Within DFT-r2SCAN, Nb2Mo5W5 (P2/c) (-0.5% biaxial strain in the (001) plane) is found to have a longest distance from Mo to its first shell of neighbours of 2.765 Å and a strain normal to the (001) plane of 0.351 %.
Within r²SCAN+D3(BJ), Mo₂S₈TiW (Imm2, orthorhombic) is found to have a longest distance from Mo to its first shell of neighbours of 2.413 Å.
MoW₂ (Cmcm, orthorhombic) was studied in DFT-r2SCAN, where its longest distance from Mo to its first shell of neighbours equals 2.741 Å.
Mo₃Ru (P2₁/m, monoclinic) (external pressure of 6 GPa) was studied in DFT-r2SCAN, where its longest distance from Mo to its first shell of neighbours equals 2.969 Å and its change in volume equals -2.134 %.
Within DFT-r2SCAN, Al₂MoTi₃ (Cmmm, orthorhombic) ((100) in-plane biaxial strain of -3%) is found to have a longest distance from Mo to its first shell of neighbours of 2.732 Å and a strain normal to the (100) plane of 1.836 %.
Mo2Ag3Co3 (Amm2) (+3% uniaxial strain along [010]) was studied in DFT-PBEsol, where its longest distance from Mo to its first shell of neighbours equals 2.816 Å and its mean transverse strain equals -1.128 %.
Mo₃Ti₄ (Cm, monoclinic) ((010) in-plane biaxial strain of -2%) was studied in DFT-r2SCAN, where its longest distance from Mo to its first shell of neighbours equals 3.276 Å and its strain normal to the (010) plane equals 1.661 %.
Within DFT-r2SCAN, MoP₂ (C2/m, monoclinic) (+1.2% [001] uniaxial strain) is found to have a longest distance from Mo to its first shell of neighbours of 3.161 Å and a mean transverse strain of -0.314 %.
NbWMo (C2/m) (at 8 GPa) was studied in DFT-r2SCAN, where its longest distance from Mo to its first shell of neighbours equals 2.758 Å and its change in volume equals -2.913 %.
Within DFT-r2SCAN, HfMo₄O₁₆Zr (Pm, monoclinic) ((001) in-plane biaxial strain of -0.8%) is found to have a longest distance from Mo to its first shell of neighbours of 1.815 Å and a strain normal to the (001) plane of 0.596 %.
Within DFT-r2SCAN, Mo₃Ta₃W₂ (Pmmm, orthorhombic) ((001) in-plane biaxial strain of -1%) is found to have a longest distance from Mo to its first shell of neighbours of 2.783 Å and a strain normal to the (001) plane of 0.813 %.
Within DFT-r2SCAN, Mo₅Nb₂ (C2/m, monoclinic) ((001) in-plane biaxial strain of -3%) is found to have a longest distance from Mo to its first shell of neighbours of 2.793 Å and a strain normal to the (001) plane of 2.618 %.
Ge₆MoTi₂ (C222, orthorhombic) ((001) in-plane biaxial strain of -1%) was studied in DFT-r2SCAN, where its longest distance from Mo to its first shell of neighbours equals 2.805 Å and its strain normal to the (001) plane equals 0.321 %.
W2MoCo3 (Pmm2) (at 6 GPa) was studied in DFT-r2SCAN, where its longest distance from Mo to its first shell of neighbours equals 2.908 Å and its change in volume equals -1.995 %.
Within DFT-r2SCAN, MoNbW₃ (Fmm2, orthorhombic) is found to have a longest distance from Mo to its first shell of neighbours of 2.760 Å.
MoPt₂ (Immm, orthorhombic) (external pressure of 12 GPa) was studied in DFT-r2SCAN, where its longest distance from Mo to its first shell of neighbours equals 2.759 Å and its change in volume equals -3.652 %.
Mo₂NbSi₂V₃ (Pmm2, orthorhombic) was studied in DFT-r2SCAN, where its longest distance from Mo to its first shell of neighbours equals 2.948 Å.
Within r²SCAN+rVV10, Mo₂Te₆W (C2/m, monoclinic) ((001) in-plane biaxial strain of +2.4%) is found to have a longest distance from Mo to its first shell of neighbours of 3.114 Å and a strain normal to the (001) plane of -1.217 %.
Within DFT-PBEsol, Mo2Co5Rh (Amm2) is found to have a longest distance from Mo to its first shell of neighbours of 2.646 Å.
MoFe2B4 (Immm) (+1% biaxial strain in the (001) plane) was studied in DFT-r2SCAN, where its longest distance from Mo to its first shell of neighbours equals 2.442 Å and its strain normal to the (001) plane equals -0.449 %.